Calculated properties

| crystal | symmetry | case | theory | remark | result |
|---|---|---|---|---|---|
| Ge5SSe3Te | R3m | (11-20) surface, 7.9 Å film | DFT (PBEsol) | - | surface energy 0.29 J m⁻² |
| Pd4As | P-42_1c | (101) facet, 7.6 Å film | PET-OMat-S (machine-learned potential) | - | surface energy 1.26 J m⁻² |
| V7Ir | I4/mmm | Mn substituting for V (site 2 of 3), 1 in 28 | DFT (PBEsol) | - | density of states within about 0.4 eV of the Fermi energy 0.881 states/eV per atom |
| La3Au2Si4 | C2/m | - | HSE12 | - | density of states within about 0.2 eV of the Fermi energy 0.345 states/eV per atom |
| BaCo2F6 | P-31m | (11-20) facet, 5.3 Å film | HISS | doubtful: it includes the strain energy of another functional's geometry | surface energy 0.45 J m⁻² |
| D022 VPd3 | - | Mo replacing vanadium, 20% Mo | PBEsol+DMFT | - | long-time d-shell moment in the paramagnet (maximum over sites) 1.210 μB; instantaneous d-shell moment (maximum over sites) 2.259 μB |
| YAu2Al2 | I4/mmm | (100) facet, 6.1 Å film | MACE-MPA-0 (machine-learned potential) | - | surface energy 1.13 J m⁻² |
| NbAsO5 (niobium oxide arsenate) | P4/n | (100) facet, 16.5 Å film | PET-OMat-S (machine-learned potential) | - | surface energy 0.94 J m⁻² |
| Y3Sc2In2N7 | R3m | Ti replacing Y (site 1 of 3), 1 in 9 | r2SCAN meta-GGA | - | a-axis length 3.332 Å; unit cell dimension c 56.23 Å; mean distance between the dopant and its 6 nearest neighbours 2.216 Å; relative change in volume per atom -1.823 % |
| TiV3 | P4/nmm | - | SevenNet-l3i5 (machine-learned potential) | - | arithmetic mean of the Voigt and Reuss shear moduli 24.88 GPa; E_Hill 70.76 GPa; c11 210.6 GPa; c12 119.0 GPa; c13 119.8 GPa; c33 229.1 GPa |
| Mg2Ag2In | P4/mbm | Ga replacing In, 1 in 6 | HSE06 hybrid DFT | doubtful | density of states within about 0.4 eV of the Fermi energy 0.230 states/eV per atom |
| V4Al5 | I4/mmm | Nb replacing vanadium, 1 in 12 | r2SCAN meta-GGA | - | energy of substitution -0.13 eV |
| Ru2Rh3CoAl6 | I4/mmm | neutral Rh-site vacancy (8-fold site), 24-atom cell | r2SCAN meta-GGA | - | density of states within about 0.4 eV of the Fermi energy 0.300 states/eV per atom |
| BaCaZn | I4mm | (100) facet, 13.5 Å film | r2SCAN meta-GGA | - | avg. NN distance rNN 3.212 Å; film thickness (nucleus to nucleus) 11.84 Å; closest atom–atom distance 2.993 Å |
| Sr2NiSbO6 | Fm-3m | - | optB88-vdW | - | atomic volume 12.6 Å^3/atom |
| rutile iridium oxide | - | (100) facet, 11.2 Å film | PET-OMat-S (machine-learned potential) | - | surface energy 1.83 J m⁻² |
| MgRuGa | - | (100) film, about 10 Å thick (on the ordered crystal's own axes), with Al for the outermost Ga | HISS | - | WF 4.25 eV |
| Zn2OSe | I-42d | - | r2SCAN meta-GGA | - | a-axis length 5.097 Å; unit cell dimension c 10.15 Å |
| H2Al2TeSeO10 | C2 | - | HSE06 hybrid DFT | doubtful | orientationally averaged effective hole mass (harmonic average) 3.250 m0 |
| AgCu3Al2 | P3m1 | neutral Ag-site vacancy, 54-atom cell, from the pure elements | GAM | doubtful: it includes the strain energy of another functional's geometry | formation enthalpy 0.65 eV |
| WMo2Co2 | I4mm | (100) facet, 10.8 Å film | r2SCAN+rVV10 | - | density of states within about 0.2 eV of the Fermi energy 0.746 states/eV per atom; spin polarization ratio near the Fermi energy -21.92 %; maximum spin magnetic moment on a single atom 1.805 μB |
| NaLiCO3 (lithium sodium carbonate) | P-62m | N replacing O (5-fold site), 1 in 18 | r2SCAN+D4 | - | M_tot per cell 1 μB; maximum spin magnetic moment on a single atom 0.436 μB |
| Sr4IrAu | P4/mmm | (101) facet, 8.5 Å film | DFT (PBEsol) | - | density of states within about 0.2 eV of the Fermi energy 0.440 states/eV per atom |
| La2Ru3RhSi2P2 | C2 | - | SOGGA | - | atomic volume 16.6 Å^3/atom |
| MoNi2Si3 | Pmc21 | V substituting for Mo, 1 in 4 | PET-OMat-S (machine-learned potential) | - | energy of substitution 0.16 eV |
| matlockite-type gadolinium oxychloride | - | (100) facet, 9.7 Å film | r2SCAN meta-GGA | - | surface energy 0.88 J m⁻² |
| KNCO | R3m | (11-20) facet, 12.5 Å film | r2SCAN meta-GGA | - | IP 5.80 eV |
| PtAg3 | Pm-3m | Pd replacing Pt, 1 in 8 | DFT (PBEsol) | - | energy of substitution -0.27 eV |
| In3AsSSe2 | Pmn21 | (100) surface, 6.2 Å film | HSE06 hybrid DFT | - | IP 6.16 eV |
| Mn3Ge | P6_3/mmc | Si replacing Ge, 1 in 6 | DFT (PBEsol) | - | density of states within about 0.4 eV of the Fermi energy 1.218 states/eV per atom; spin polarization ratio near the Fermi energy 39.07 %; M_tot per cell 25.98 μB; maximum spin magnetic moment on a single atom 1.493 μB |
| Ti2Ru3Ga | P-3m1 | (10-10) facet, 11.1 Å film | DFT (PBEsol) | - | calculated bandgap energy 0.00 eV |
| Mn3Ga4 | R-3m | - | HISS | - | density of states within about 0.4 eV of the Fermi energy 0.278 states/eV per atom; spin polarization ratio near the Fermi energy -16.94 %; maximum spin magnetic moment on a single atom 3.869 μB |